First-principles data

[r2SCAN meta-GGA] Si3C (P-3m1), neutral C vacancy, 32-atom cell, Si-rich: formation energy = 0.67 eV
[HSE06 hybrid DFT] RhIr3La2Ge4 (P-4m2, tetragonal), neutral vacancy on the Ge sublattice (site 1 of 3), 30-atom cell, μ_i = μ_i(pure element) (remark: doubtful: it includes the strain energy of another functional's geometry): formation energy = 2.48 eV
[HSE06 hybrid DFT] Al2CuRh3 (P4/mmm, tetragonal), neutral vacancy on the Rh sublattice (14-fold site), 24-atom cell, μ_i = μ_i(pure element) (remark: doubtful: it includes the strain energy of another functional's geometry): formation energy = 2.46 eV
[vdW-DF-cx] AlCoHf (P31m, trigonal), neutral vacancy on the Co sublattice (6-fold site), 27-atom cell, μ_i = μ_i(pure element) (remark: doubtful: it includes the strain energy of another functional's geometry): formation energy = 1.01 eV
[HSE06 hybrid DFT] ordered CoGa0.25Al0.75 (Pmmm, orthorhombic), neutral vacancy on the Al sublattice (site 1 of 2), 32-atom cell, μ_i = μ_i(pure element) (remark: doubtful: it includes the strain energy of another functional's geometry): formation energy = 3.33 eV
[vdW-DF-C09] Ga3Pd2Y2 (C2/m, monoclinic), neutral Pd on the Y site, 28-atom cell, μ_i = μ_i(pure element) (remark: doubtful: it includes the strain energy of another functional's geometry): formation energy = 1.57 eV
[DFT (PBEsol)] CdAuKSe2 (P-1, triclinic), neutral vacancy on the Se sublattice, 30-atom cell, μ_i = μ_i(pure element): formation energy = 1.78 eV
[AM05] ZnCd4Mg3O8 (Pmm2, orthorhombic), neutral vacancy on the Cd sublattice (site 2 of 3), 32-atom cell, μ_i = μ_i(pure element) (remark: doubtful: it includes the strain energy of another functional's geometry): formation energy = 3.91 eV
[AM05] FeAl5 (P21/m), neutral Fe interstitial, 36-atom cell, Fe-rich (remark: doubtful: it includes the strain energy of another functional's geometry): formation energy = 0.55 eV
[r²SCAN+D3(BJ)] Mo3WS3Se5 (Cm, monoclinic), neutral S on the Mo site (next to 2 S and 4 Se), 24-atom cell, μ_i = μ_i(pure element): formation energy = 5.59 eV
[DFT (PBEsol)] CuNiSrSi (P-6m2, hexagonal), neutral native Cu interstitial, 32-atom cell, μ_i = μ_i(pure element): formation energy = 1.22 eV
[r²SCAN+D3(BJ)] TeSe2 (C2, monoclinic), neutral Te on the Se site, Te-rich limit, 24-atom supercell: formation energy = 0.04 eV